trigonal TaMo2Se2Te4 (space group P3m1) by r2SCAN+rVV10 -> ΔHf -0.50 eV per atom
cubic HfNiAgAl (space group F-43m) by GGA-PBEsol -> volume per atom 15.3 Å3/atom
trigonal MgTlO6Br (space group P312) by GGA-PBEsol -> K0 119 GPa
rhombohedral InTlF6 (space group R-3) by HSE -> volume per atom 16.7 Å3/atom
tetragonal CdHf2Mo (space group P4/mmm) by MS-B86bl -> volume per atom 19.7 Å3/atom
orthorhombic ordered Hf0.5Ti0.5PdNiAl (space group Pmn21) by r²SCAN -> density of electronic states g(E) within roughly 0.4 eV on either side of the Fermi level 0.638 states/eV per atom
CuHfF6 (space group R-3) by MACE-MPA-0 (machine-learned potential) -> volume per atom 15.9 Å3/atom
monoclinic Ti2ZrMoS8 (space group P2/m) by r2SCAN+rVV10 (remark: doubtful) -> GH 25.12 GPa, Young's modulus E in the Hill approximation 62.04 GPa, Poisson's ratio νH in the Hill approximation 0.235
orthorhombic GaB2N2P (space group Fmm2) by rev-vdW-DF2 -> calculated Eg 1.25 eV
AlMo8 (space group I4/mmm) by r²SCAN -> volume per atom 15.5 Å3/atom
rhombohedral Fe3Zn (space group R-3m) by PBEsol+DMFT -> calculated Eg 0.00 eV
rhombohedral MgY2Ni9 (space group R3m), (10-10) biaxial strain, ε = -0.75% by GGA-PBEsol -> density of electronic states g(E) within roughly 0.4 eV on either side of the Fermi level 1.010 states/eV per atom, electron spin polarization in an energy window around EF -14.96 %, highest spin moment of any atom 0.217 Bohr magnetons, energy relative to the unstrained structure 1.171 meV atom⁻¹, average in-plane stress (tensile positive) -1.944 GPa
hexagonal Zn3S2Se (space group P63mc), under an applied pressure of 2 GPa by r²SCAN -> unit-cell parameter a 3.835 Å, c-axis length 18.92 Å, volumetric mass density 4.675 g/cm3, average nearest-neighbour interatomic distance 2.332 Å
monoclinic Ga2Si2S7 (space group C2/m) by GGA-PBEsol -> S-wave velocity of the polycrystalline material 2.208 km/s, Debye temperature from elastic wave velocities 267.9 K
rhombohedral MgTiCl6 (space group R-3) by HSE -> calculated Eg 3.21 eV
monoclinic BeZn3S3Se (space group Cm) by N12 -> hole effective mass (harmonic mean over directions) 0.519 mₑ
triclinic C8H8OSe2 (space group P-1), under an applied pressure of 1 GPa by HSE06+D3 -> unit-cell parameter a 6.742 Å, b-axis length 7.850 Å, c-axis length 8.112 Å, volumetric mass density 2.354 g/cm3, average nearest-neighbour interatomic distance 1.225 Å, d_min(C–first shell) 1.086 Å
monoclinic ordered Mg0.5Zn0.25Cd0.25O (space group C2/m) by SCAN -> calculated Eg 2.49 eV
rhombohedral CoNi3GeSi3 (space group R3) by SevenNet-l3i5 (machine-learned potential) -> GH 41.18 GPa, Young's modulus E in the Hill approximation 114.1 GPa, elastic stiffness c11 227.6 GPa, elastic stiffness c12 135.6 GPa, elastic stiffness c13 136.6 GPa, elastic stiffness c33 222.0 GPa
V4Mo3 (space group I4/mmm) by r²SCAN -> volumetric mass density 8.195 g/cm3, average nearest-neighbour interatomic distance 2.636 Å, unit-cell parameter a 3.057 Å, c-axis length 21.32 Å, average distance from the Mo site to its first coordination shell 2.790 Å
tetragonal GaAl4N2As3 (space group I-4m2) by HSE -> volume per atom 17.1 Å3/atom
Ba3InO4F (space group I4/mcm) by r²SCAN -> ΔHf -2.82 eV per atom
tetragonal BaPtN (space group P42/mmc) by BEEF-vdW -> volume per atom 21.6 Å3/atom
rhombohedral B5P2Bi2Sb (space group R3m), (11-20) biaxial strain, ε = -2.4% by GGA-PBEsol -> energy relative to the unstrained structure 15.97 meV atom⁻¹, average in-plane stress (tensile positive) -6.732 GPa